ScI3 adsorbed on Al/Sc-terminated Al3Sc(111) precovered with 3.4 CH3CH(CH2)CH3 per nm², 1.16 nm² cell / RPBE//rev-vdW-DF2 (remark: the same calculation in rev-vdW-DF2 missed its lab check on clean surfaces; the layer rearranges into a higher form than its reference, and a lower one may exist) / adsorption energy (negative if bound) 1.70 eV / change in adsorption energy from the clean surface (positive if weaker) 3.91 eV
dissociation of adsorbed AlH(CH3)2 into Al(CH3)2* and H* on Al-terminated Al3Ti(110) bearing 3.6 CH3CH(CH3)O per nm², simulation cell of 1.4 nm² in the surface plane / rev-vdW-DF2 (remark: the layer rearranges into a higher form than its reference, and a lower one may exist; the barrier may be too low, as DFT didn't follow the whole path) / Al-H distance in the transition state (breaking bond) 3.01 Å / magnitude of the transition state's imaginary frequency (rigid slab) 258 cm-1 / zero-point correction to the forward barrier -0.09 eV
cubic In2O3, point defect Au_{In}, S6 In site, q = 0, 1×10²⁰ defects/cm³, at 300 K within the relaxation time approximation / HSE06 (partly with r2SCAN force constants) + T-matrix and Boltzmann transport (remark: the same calculation in r2SCAN missed its lab check) / phonon frequency (below which 50% of the heat is carried) 1.4 THz / phonon mean free path (below which 50% of the heat is carried) 110 nm
adsorbed SiH3N(CH3)2 on Si-terminated CoSi2(111) carrying 5.4 pre-adsorbed Co per nm², simulation cell of 1.12 nm² in the surface plane / optB88-vdW//rev-vdW-DF2 (remark: the same calculation in rev-vdW-DF2 missed its lab check on clean surfaces; an adsorbed state may be short-lived; it may split as it lands; it binds differently on the clean surface) / change in adsorption energy from the clean surface (positive if weaker) -1.81 eV
clean C54-TiSi2(001) slab, In atom (bonded to Si of the surface) of reacted InCl3 (split into In (on Si) and 3 × Cl (on Ti)), adsorbed at an areal density of 0.64/nm² / RPBE ΔSCF on r2SCAN+rVV10 geometries (remark: its lab check passed, but had no case like this; the thin slab distorts; the surface is metastable, as it has a lower form; its calibration, in a metal, may not carry over; other products may be lower) / core-level In 3d5/2 binding energy (from the Fermi level, calibrated to one measured line) 444.50 eV
TaN (space group P-6m2), interstitial Cl, most stable site, Cl takes a site of N and pushes that atom out, Cl next to 6 Ta and 4 N, host N displaced off the lattice sites, Cl taken from HCl with release of H2 / RPBE on rescaled r2SCAN geometries (remark: not checked against measurements; the small cell strains the interstitial, raising its energy) / solution energy (without zero-point energy) 10.02 eV / solution energy (with zero-point energy from r2SCAN) 10.06 eV
Al(111) with no preadsorbed species, band of the C-O stretch of CO bonded to Mo (the higher in wavenumber of 2 such; one mode per cell) at the reacting site after the step Mo(CO)6 → Mo(CO)5* + CO*, lateral cell size 1.1 nm² / PBEsol (remark: such values missed their lab check in r2SCAN+rVV10; the product may have lower forms) / harmonic wavenumber 2063 cm-1
indium gallium oxide (amorphous, 1 In per 1 Ga), O atom (bonded to 3 Ga; 2.92 Å from the defect) at an O vacancy holding one H (charge -1; as H on metal; the missing O was bonded to 1 In and 2 Ga; nearest metals Ga at 1.7 Å, In at 2.0 Å, Ga at 3.0 Å, Ga at 3.5 Å and Ga at 3.5 Å) / LAK on r2SCAN geometries (remark: such values missed their lab check; a learned potential made the glass; it may ionize in a larger cell; metals trap two of the electrons, and in HSE06 such forms are almost never as stable as charge +1; includes a lasting rearrangement of the glass) / quadrupole coupling C_Q of ¹⁷O 3.67 MHz
reactant complex of the gas-phase ligand exchange AlH(CH3)2 + Si(CH3)3(N(CH3)2) → Al(N(CH3)2)(CH3)2 + SiH(CH3)3, S = 0 / PW6B95-D3(BJ)//ωB97X-D3(BJ) (remark: not checked against measurements) / enthalpy at 298 K relative to the separated reactants -109.8 kJ/mol
α-cristobalite SiO2(101) with 4.9 Q³ silanols/nm², adsorbed product of the step O-H* + Sb(OEt)3 → O-Sb(OEt)2* + EtOH, adsorbed at an areal density of 0.61/nm² / r2SCAN on r2SCAN+rVV10 geometries (remark: the product may have lower forms) / shift of the vacuum level by the adsorbate (relative to the adsorbate-free surface) -0.31 eV
amorphous In-Ga oxide (In:Ga = 2:1), O atom (bonded to 4 In at 2.11 to 2.28 Å), defect-free, quenched sample 6 / HSE06 on r2SCAN geometries (remark: such values missed their lab check; a learned potential made the glass; the sign means little, as η is near 1) / quadrupole coupling C_Q of ¹⁷O -2.08 MHz
bilayer of GaSe-type GaInS2 (S-In-Ga-S from the bottom) on GaSe sliding from AbbA BccB to AbbA CaaC stacking, bottom-up stacking notation, uppercase anions, strained into a commensurate 1×1 cell / LDA (remark: not checked against measurements) / lattice constant 3.684 Å / change in the electrostatic potential step (vacuum above minus below) 32.9 mV / switchable 2D polarization (half the magnitude of the change in the vertical dipole per area) 0.146 pC/m / sliding barrier (out of AbbA CaaC stacking) 15.99 meV per unit cell / sliding barrier per area (out of AbbA CaaC stacking) 1.360 meV/Å² / sliding barrier (out of AbbA BccB stacking) 13.57 meV per unit cell
the reaction Al(CH3)2Cl2* → Al(CH3)2Cl* + Cl* on Al/Cu-terminated η2-CuAl(001) (axes b < c < a) / rev-vdW-DF2 (remark: this method puts whole depositions too far uphill) / reaction energy (each species adsorbed separately) -0.19 eV
a-SiOₓ (x = 1.5, Si44O66 model), one triplet O2 molecule, at one cell's bottleneck, in a ring of 10 Si and 9 O atoms, centred 2.49 Å from the nearest atom of the undisturbed glass, closest contact O to O 2.65 Å / r2SCAN+rVV10 (remark: the glass is a bond-switching model; the search can miss sites where the gas takes an electron or reacts) / length of the hop over the barrier 4.3 Å / largest net move of an atom of the glass in the hop over the barrier 0.1 Å / barrier of that single hop from its shallower side (at coarser settings) 0.06 eV / barrier of that single hop from its deeper side (at coarser settings) 0.20 eV
a-Si:H supercell of composition H12Si108 (hydrogen atomic fraction 10%), reaction Si-Si + CH3OH → Si-OCH3 + H-Si of one molecule with one Si-Si bond, at one 2.38 Å bond picked as typical, with the attacked Si bonded to 4 Si, and the leaving Si to 4 Si at angles of 96°, 110° and 131° to the bond, at the transition state / r2SCAN+rVV10 (remark: a learned potential made the glass; other bonds change too; the highest of 2 saddles) / Bader charge of the attacked Si -0.07 e / Bader charge of the leaving Si 0.09 e / Bader charge of the molecule's O -1.29 e / Bader charge of the transferred H -0.12 e
amorphous mixed oxide of indium, gallium and zinc in the atomic proportions 2:3:1, Ga atom (bonded to 4 O; 3.92 Å from the defect) at interstitial H (charge -1; as H on metal; nearest metals Ga at 1.5 Å, Ga at 2.5 Å, Ga at 2.7 Å, In at 2.9 Å and In at 3.2 Å) / r²SCAN (remark: such values missed their lab check; a learned potential made the glass; usually not the lowest form at this charge) / quadrupole coupling C_Q of ⁷¹Ga 11.3 MHz / field-gradient asymmetry η 0.44
the gas-phase protolysis WO2(NH2)Cl + NH3 → WO2(NH2)2 + HCl / r2SCAN-D4//ωB97X-D3(BJ) (remark: the same calculation in ωB97M-V missed its lab check on transition metals' reaction enthalpies) / reaction enthalpy at 298 K 57.4 kJ/mol
the aqueous conversion of [Pb(C2H3N3)2(H2O)3]²⁺ (roughly square pyramidal, singlet, ligand bound by 2 ring N, protonated at ring N ×2) to [Pb(C2H3N3)2(H2O)2]²⁺ (seesaw, singlet, ligand bound by 2 ring N, protonated at ring N ×2), balanced by liquid water; ligand, in any protonation state: 1,2,4-triazole / LC-ωPBE-D3(BJ)/SMD//B3LYP-D4 with no outer waters (remark: not checked against measurements) / standard Gibbs energy change at 25 °C -5.8 kJ/mol
CH2CHCH2* + O* → CH2CHCH* + OH* step on the (111) surface of Pt / r2SCAN+rVV10//rev-vdW-DF2 (remark: the same calculation in rev-vdW-DF2 missed its lab check) / activation barrier from the separately adsorbed reactants 1.68 eV
the reaction NiCl2* → NiCl* + Cl* on Ni/Si-terminated NiSi(111) precovered with 6.9 Cl per nm², 1.16 nm² cell / harmonic transition-state theory on rev-vdW-DF2 (remark: this method missed its lab check on clean surfaces' barriers; the saddle has no imaginary mode on a rigid slab; the layer rearranges into a higher form than its reference, and a lower one may exist) / log10 of the reaction probability per collision from the gas (300 °C, if the layer doesn't block it) 0.0
H interstitial close to the Si(001)/Si3N4 interface, site in a-Si3N4 at 1.5 Å from interface no. 2, bound to 1 N in the +1 state and to 1 Si in the -1 state / HISS (remark: one site in one model; a metastable level in HSE06; the H stays a proton, with its electrons on the stack's own atoms; its depth differs with its charge; the same calculation in HSE06 missed its lab check) / transition level above valence band of Si (0/-1) 0.71 eV
amorphous mixed oxide of indium, gallium and zinc in the atomic proportions 4:1:1, O atom (of a hydroxyl; neighbours In at 2.04 Å (which has 6 O), In at 2.10 Å (6 O); H at 1.025 Å; 1.02 Å from the defect) at interstitial H (charge -1; as a hydroxyl; nearest metals Zn at 2.5 Å, In at 2.5 Å, In at 2.7 Å, In at 2.8 Å and In at 3.0 Å) / LAK ΔSCF on r2SCAN geometries (remark: a learned potential made the glass; metals trap two of the electrons, and in HSE06 such forms are almost never as stable as charge +1; includes a lasting rearrangement of the glass; without the cell's charged background, about 0.2 eV higher per unit of positive charge) / core-level O 1s binding-energy shift (relative to its element's mean in the defect-free film) 0.56 eV
H-covered GaN(0001), loss peak (mostly the Ga-H stretch of GaH bonded to three N) in the infrared difference spectrum (after less before, reacting groups only, field normal to the surface, 20 cm-1 line width) of the step H* + H* → H2(g) (at two neighbouring top atoms (Ga-H and Ga-H); with H on three top atoms in four), lateral cell size 1.0 nm² / r2SCAN+rVV10 (remark: not checked against measurements; the product may have lower forms) / infrared intensity lost (per cell, as that of one line of the same height) 58 km/mol
amorphous mixed oxide of indium, gallium and zinc in the atomic proportions 2:1:3, O atom (bonded to 3 In at 2.08 to 2.13 Å), undefected host, quenched structure no. 5 / r²SCAN (remark: such values missed their lab check; a learned potential made the glass) / quadrupole coupling C_Q of ¹⁷O 5.83 MHz / field-gradient asymmetry η 0.39